- bare Re(0001), ordered monolayer of the carboxylic acid C9H18O2 (R-COOH → RCOO* + ½ H2, R = octyl): rev-vdW-DF2 (remark: not checked against measurements; a small difference, which magnifies errors) energy change per molecule added on taking the packing density from 3.81 to 4.36 per nm² (negative if energy is released) -2.2 eV, energy change per molecule added on taking the packing density from 4.36 to 5.08 per nm² (negative if energy is released) -1.9 eV
- α-aluminum(III) oxide (#167), (C_O + Hᵢ) complex, net spin 0 μB at charge +1 and 1 μB at charge 0: r²SCAN + one-dimensional multiphonon theory with HSE06 coupling (remark: a lower electronic state was found; one vibration describes it poorly; depends on where the coupling is taken; such values missed their lab check badly, and real capture can be far faster) direct nonradiative multiphonon hole capture cross section at T = 300 K, initial charge state 0 5.6e-15 cm²
- Si(100)-(2×1), with one F on each dimer atom, Al atom (in C4H10Al; bonded to 2 C, and to 2 F of the surface) of reacted AlEt3 (split into C4H10AlF (with F from the slab, on F) and C2H5 (on Si)), coverage 0.85 per nm²: r²SCAN on r²SCAN+rVV10 geometries (remark: other products may be lower) Q_Bader of Al (ground state) 2.34 e, Bader atomic charge q(Al) in the core-hole final state, hole charge counted 2.49 e, number of electrons gained by the adsorbate on core-hole formation from Bader analysis, which overestimates the charge transfer 0.20
- the transition state of the gas-phase silylation Pt(CH3)2(cod) + Si2Cl6 → Pt(SiCl3)(CH3)(cod) + SiCl3CH3, singlet path, step 1 of 2; cod: 1,5-cyclooctadiene: ωB97X-D3(BJ) silicon–carbon distance for the bond that the reaction forms 3.25 Å, MBO(Si–C) for the bond formed during the reaction 0.00
- Pr-doped tetragonal (P42/nmc) Hf₀.₅Zr₀.₅O₂ with Pr on 18.8% of cation sites and compensating vacancies on 4.69% of O sites, stress-free, one quasi-random Hf13Zr13Pr6O61 cell: HSE06 (remark: the same calculation in r2SCAN+rVV10 missed its lab check; the tetragonal cell is distorted, and is tetragonal only on average; the cell is held, and may deform if free; nearer to cubic than to tetragonal) tr(ε^S)/3 (static, relative) 28.9, smallest eigenvalue of the static ε_r tensor at zero strain change 26.0, intermediate principal static dielectric constant (strain-clamped) 28.6, ε_max^S (static, largest principal value) 31.9
- zircon-type ZrSiO₄, (F_O + P_Si) complex, charge -1, spin 1/2, about C1 symmetry, nucleus: O with 1 P at 1.65 Å and 2 Zr at 2.18 to 2.24 Å, 4.21 Å from the atom with the most spin: r²SCAN on HSE06 geometries (remark: this charge is never the stable one) ¹⁷O nuclear quadrupole coupling e²Qq/h -4.73 MHz, site spin magnetisation (Voronoi-cell integration) 0.016 electrons
- Ru(0001) with 1 ML of H in fcc sites, Hf atom (in C16H41HfN4, which has no bond to the surface; bonded to 4 N) of reacted Hf(NEt2)4 (turned into C16H41HfN4 (with H from the slab, with no bond to the surface)), coverage 0.63 per nm²: r²SCAN ΔSCF on r²SCAN+rVV10 geometries (remark: its lab check passed, but had no case like this; its calibration, in a metal, may not carry over; other products may be lower; a charge-transfer final state, so the main line may lie higher; less sure for a transition metal in a compound) Hf 4f7/2 core-level binding energy (CLBE, Fermi-level reference, aligned to one measured peak) 16.07 eV
- Ir(111)/Pca2_1-Hf₀.₅Zr₀.₅O₂(111)/Ir(111) junction in short circuit, 6 cation planes thick, ordered alloy, fcc Ir strained to fit the film, abrupt single-domain model, polarization counted from cubic fluorite, with 1/2 O removed for each outermost cation at its top interface, at the bottom electrode: r²SCAN+rVV10 (remark: this method missed its lab check; includes any change in the interface's bonding) electron barrier change ΔΦ_n upon polarization switching (away from the electrode minus toward it) -0.20 eV, effective interfacial screening length -0.027 Å
- hydroxylated wurtzite ZnO(0001) (5.6 bridging OH/nm²), surface O atom (bonded to Zn, and to Zr of the adsorbate; 0.6 Å above the adsorbate-free surface's top heavy atom) beside the adsorbed product of the step O-H* + ZrCp(NMe2)3 → O-Zr(C5H5)(NMe2)2* + HNMe2, coverage 0.92 per nm²: r²SCAN ΔSCF on r²SCAN+rVV10 geometries (remark: its lab check passed, but had no case like this; the slab has an unscreened polarization field; the slab's own field lowers the top's lines by roughly 0.2 eV against the substrate's; the product may have lower forms) O 1s core-level binding energy (CLBE, from the surface's pre-adsorption vacuum level, aligned to one measured peak) 532.33 eV, O 1s binding energy shift relative to the substrate peak -0.95 eV, initial-state contribution to the O 1s core-level shift relative to the substrate peak -1.00 eV
- reaction CoCp2(g) + 2 SiH4(g) → CoSi2(s) + 2 CpH(g) + 3 H2(g): ωB97M(2) with measured sublimation enthalpies and rev-vdW-DF2's formation energy of the solid (remark: the same calculation in ωB97M-V missed its lab check) ΔH_rxn(298 K) -0.82 eV
- unsaturated Ga bond with As_2O back-bonds near the interface of Al₂O₃ on cation-terminated In₀.₅Ga₀.₅As(001), 0.5 Å into the In0.5Ga0.5As from interface 2, the lower cation-terminated (001) face of In0.5Ga0.5As against Al2O3, total charge 0, reaction: Ga-F + H2O → Ga-OH + HF: RPBE (remark: one path at one site in one model; an end point may not be fully relaxed; the path dips below its start; the path dips below its end; not checked against measurements) ΔE_rxn -0.12 eV
- MgCl₂(101̄4) surface, ligand transfer Cl* + Htfac → tfac* + HCl (tfac = trifluoroacetylacetonate), which hands tfac to a top Mg atom (originally bonded to 5 Cl), 1.56 nm² cell: r²SCAN+rVV10 (remark: the saddle may be that of another motion) O-Mg separation at the saddle point (bond formed in the reaction) 1.99 Å, H-Cl separation at the saddle point (bond formed in the reaction) 1.29 Å, interatomic H-O distance in the activated complex (bond cleaved by the reaction) 3.17 Å, Cl-Mg interatomic distance at the saddle point, shorter of two bonds the reaction breaks 2.63 Å, Cl-Mg distance at the transition state, a bond that the reaction breaks, longer of two 3.59 Å, lower bound on the imaginary frequency of the first-order saddle point 93 cm-1
- substitutional fluorine impurity (F_O) in low-density (5.53 g cm⁻³) amorphous InGaZnO₄, at an O site originally bonded to Zn at 1.82 Å, Ga at 1.90 Å, In at 2.21 Å, In at 2.49 Å: HSE06 (remark: a learned potential made the glass; not checked against measurements; one site in one model) Fermi level, counted upwards from the conduction band minimum, at which the ion takes two electrons and parts into a neutral O vacancy and a distant ion (charge +1) 0.27 eV
- a-InGaZnO (In:Ga:Zn = 1:1:4), O atom (bonded to 1 In and 3 Zn; 2.67 Å from the defect) (the higher in coupling of 2 such) at an O vacancy with one H 4.2 Å away (charge -1; as H on metal; the missing O was bonded to 4 Zn; the metals nearest to the vacant site are Zn at 1.5 Å, Zn at 1.7 Å, In at 2.1 Å, Zn at 2.7 Å and Zn at 3.3 Å): LAK on r²SCAN geometries (remark: such values missed their lab check; a learned potential made the glass; it may ionize in a larger cell; metals trap two of the electrons, and in HSE06 such forms are almost never as stable as charge +1) ¹⁷O QCC (C_Q) 2.64 MHz
- antipolar orthorhombic (Pbca) HfO2 with Mg on 3.12% of the cation sites and Nb on 6.25% of the cation sites, stress-free, one quasi-random Hf29Nb2MgO64 cell: HSE06 on r²SCAN+rVV10 geometries (remark: not checked against measurements) relative energy (polar Pca2_1 phase = 0) -11.9 meV per formula unit
- Al₃Pt₂ (#164), isolated [0001] wire in vacuum, 1.25 nm in diameter,, 40 atoms per repeat, as Al24Pt16: r2SCAN (remark: not checked against measurements) energy per atom relative to the bulk crystal at 0 K 0.543 eV atom⁻¹, excess energy per unit nominal surface area at 0 K 1.71 J/m2